Ba2BiH2Mg2Sb (space group No. 11) (m/n superlattice, m = 2, n = 2) was studied in DFT-r2SCAN, where its ΔE_f equals -0.83 eV per atom.
Within DFT (LDA), a sheet of CrSCl (two layers, parallel, Cl over Cr) (remark: doubtful) is found to have an ionization potential (IP) of 6.33 eV.
Ti4CO2N (space group P4/mmm) (2 + 2 superlattice) was studied in DFT-PBEsol, where its near-Fermi-level density of states (DOS, window half-width ≈ 0.4 eV) equals 0.489 states/eV per atom.
Hf4Au2AlIn (space group P4/mmm) (1 + 1 superlattice) was studied in DFT-r2SCAN, where its theoretical bandgap equals 0.00 eV.
AlReSi (space group No. 129) was studied in DFT-r2SCAN, where its cell volume per atom equals 13.5 Å³/atom.
Within vdW-DF-cx, Ru2Co2Cu2AlGa (space group P4mm) (1 + 1 superlattice) (remark: doubtful: it includes the strain energy of another functional's geometry) is found to have a ΔE_f of 0.01 eV per atom.
Cd2Ni3Pd3 (space group No. 164) (m/n superlattice, m = 2, n = 2) was studied in HSE03, where its theoretical bandgap equals 0.00 eV.
CsRbC2N2 (space group Pm) (1 + 1 superlattice) was studied in HSE06+BSE, where its electron–hole binding energy of the lowest direct excitonic state equals 2.567 eV, its spectral position of the lowest-energy bright exciton equals 4.530 eV, its strong-absorption onset (α = 10 μm⁻¹) equals 4.481 eV, its reflectivity R(λ = 589 nm) equals 6.464 % and its n at 589 nm equals 1.682.
CrIr3 (space group No. 221) was studied in r2SCAN+SOC, where its theoretical bandgap equals 0.00 eV.
Within r2SCAN-L, Al2Ni3Ta (space group No. 123) (remark: doubtful: it includes the strain energy of another functional's geometry) is found to have a ΔE_f of -0.50 eV per atom.
Within PET-OMAD-S+D3(BJ) (machine-learned potential), Al2K2S3Se (space group No. 8) is found to have a cell volume per atom of 20.1 Å³/atom.
CaGeRu2Si (space group No. 107) was studied in RPA@r2SCAN, where its ΔE_f equals -0.57 eV per atom.
MgZrCo2Ni2 (space group P-4m2) (2 + 2 superlattice) was studied in rVV10, where its cell volume per atom equals 13.6 Å³/atom.
Within DFT-r2SCAN, Ge2LaPt (space group No. 63) is found to have a ΔE_f of -1.01 eV per atom.
CoGeZn (space group No. 38) was studied in vdW-DF, where its theoretical bandgap equals 0.00 eV.
Within MS-B86bl, AlNb2W (space group No. 123) (remark: doubtful: it includes the strain energy of another functional's geometry) is found to have a ΔE_f of -0.12 eV per atom.
Within HISS, Zr3Ti3CN2 (space group P-31m) (2 + 2 superlattice) is found to have a cell volume per atom of 14.4 Å³/atom.
2H-gallium(III) arsenide was studied in DFT (LDA), where its theoretical bandgap equals 0.46 eV. Measurements on GaAs (phase not stated) find a band gap of 1.4 eV (n+ layer, rounded value).
Bi2Cs3RbSb2Sn4 (space group No. 8) (m/n superlattice, m = 1, n = 1) was studied in DFT-r2SCAN, where its ΔE_f equals -0.40 eV per atom.
Within MS1, Cu4MoNi3 (space group No. 115) (remark: doubtful: it includes the strain energy of another functional's geometry) is found to have a ΔE_f of 0.17 eV per atom.
Within PET-OMat-S (machine-learned potential), Ta2Nb2C3 (space group R-3m) (2 + 2 superlattice) is found to have a second-order elastic constant C44 of 108.8 GPa, a maximum zone-centre vibrational frequency of the computational cell of 675.9 cm⁻¹, a Poisson's ratio from the Hill-averaged bulk and shear moduli of 0.277, an isotropic aggregate V_P of 6.293 km s⁻¹, an aggregate shear-wave velocity V_S of 3.496 km s⁻¹ and an elastic-constant Debye temperature T_D of 498.8 K.
CoGa3Mg2Rh (space group No. 10) (m/n superlattice, m = 2, n = 2) was studied in DFT-PBEsol, where its near-Fermi-level density of states (DOS, window half-width ≈ 0.4 eV) equals 0.470 states/eV per atom.
BiSbSc3Te (space group No. 10) (m/n superlattice, m = 1, n = 1) was studied in vdW-DF3-opt1, where its near-Fermi-level density of states (DOS, window half-width ≈ 0.4 eV) equals 0.477 states/eV per atom.
SnS2 (space group I-42d) was studied in DFT-r2SCAN, where its hole effective mass (harmonic mean over directions) equals 0.696 m_0.